polar o-phase (Pca21) ZrO₂ (111) film with 5 layers of metal ions and vacuum on both sides, c is the polar axis, O adatoms bound as peroxide, 1 per 46 Å² on each surface / PBEsol on r2SCAN+rVV10 geometries (remark: not checked against measurements; includes the effect of the field from its faces' net charge; it may have no barrier to the lower form; only metastable) / surface excess energy per unit area relative to the parent crystal and gaseous O₂ at 0 K, averaged over both sides: 1.369 J m-2 / ΔE vs. bulk m-phase (P21/c) and free O₂ at 0 K: 443.3 meV per cation / energy of the peroxide-bearing film minus that of the bare film and the O₂ consumed, per added O: 0.223 eV
free-standing (201) slab of antipolar orthorhombic (Pbca) Hf₀.₅Zr₀.₅O₂ with 3 cation layers, indexed with a = 10.0 Å, b = 5.2 Å, c = 5.1 Å, alternating Hf/Zr layers, no adsorbates / PBEsol on r2SCAN+rVV10 geometries (remark: not checked against measurements; the film left that phase as it relaxed, and what it became depends on the search) / surface excess energy per unit area relative to the parent crystal, averaged over both sides: 1.366 J m-2 / ΔE_tot w.r.t. the bulk P21/c phase: 1101.5 meV per cation / magnitude of the vacuum-level offset between the two faces: 0.04 eV
polar o-phase (Pca21) HfO₂ (011) film with 8 layers of metal ions and vacuum on both sides, polarization along c, H₂O adsorbed on both sides, 2 per side per 37 Å² surface cell / r2SCAN on r2SCAN+rVV10 geometries (remark: not checked against measurements; includes the effect of the field from its faces' net charge) / surface excess energy per unit area relative to the parent crystal and gaseous H₂O at 0 K, averaged over both sides: 0.406 J m-2 / ΔE vs. bulk m-phase (P21/c) and free H₂O at 0 K: 179.3 meV per cation